Calculated properties

RPBE ΔSCF on r2SCAN+rVV10 geometries gives an F atom (in CHF2; bonded to C; one of 2 alike) of reacted CF2 (turned into CHF2 (with H from the slab, on Ru)) on Ru(0001) slab with H adatoms in threefold fcc sites at full monolayer coverage (adsorbate coverage of 0.99 per nm²) (remark: its lab check passed, but had no case like this; other products may be lower) a core-level F 1s binding energy (from the Fermi level, calibrated to one measured line) of 685.64 eV.
r2SCAN ΔSCF on r2SCAN+rVV10 geometries predicts that an F atom (in a molecule with no bond to the surface; bonded to H; accepting an H bond from O, donating an H bond to O) of intact adsorbed HF on amorphous SiO₂ surface at a coverage of 4.1 OH per nm² (adsorbate coverage of 0.69 per nm²) (remark: its lab check passed, but had no case like this; one small patch, and a learned potential made the glass; the surface is metastable, as it has a lower form) has a core-level F 1s binding energy (from the vacuum level of the adsorbate-free surface, calibrated to one measured line) of 692.65 eV.
HSE06 ΔSCF on r2SCAN+rVV10 geometries gives an F atom (bonded to Si, and to Al of the surface; F-Si 1.74 Å, F-surface Al 1.84 Å) of intact adsorbed SiF4 on pristine (0001) facet of α-phase Al₂O₃ (adsorbate coverage of 0.73 per nm²) (remark: its lab check passed, but had no case like this; partly dissociated, with a bond stretched by over 18%; a bond of the surface opens) a core-level F 1s binding energy (from the vacuum level of the adsorbate-free surface, calibrated to one measured line) of 692.64 eV.
r2SCAN ΔSCF on r2SCAN+rVV10 geometries gives a surface F atom (bonded to 2 Hf; 0.2 Å below the adsorbate-free surface's top heavy atom; one of 3 alike) beside intact adsorbed SiMe2(NMe2)2 on fluorinated monoclinic HfO2(-111), with 18.3 F per nm² (coverage 0.76 per nm²) (remark: its lab check passed, but had no case like this; the surface is metastable, as it has a lower form; a bond of the surface opens) a core-level F 1s binding energy (from the vacuum level of the adsorbate-free surface, calibrated to one measured line) of 692.84 eV.
HSE06 ΔSCF on r2SCAN+rVV10 geometries predicts that an F atom (bonded to C; one of 3 alike) of intact adsorbed CF3COOH on clean Si(100)-p(2×2) surface with asymmetric dimers (adsorbate coverage of 0.85 per nm²) (remark: at best metastable, as a reacted form is lower) has a core-level F 1s binding energy (from the vacuum level of the adsorbate-free surface, calibrated to one measured line) of 692.77 eV.